Calculated properties

crystal, case, theory, linear absorption coefficient at a wavelength of 222 nm [per μm], calculated Kane energy EP of the lowest direct interband transition [eV]
wurtzite ZnO, "gap: name QSGW with the vertex gap 4.046 direct_gap 4.046, wavelength: 222", r²SCAN, 18.74, 3.18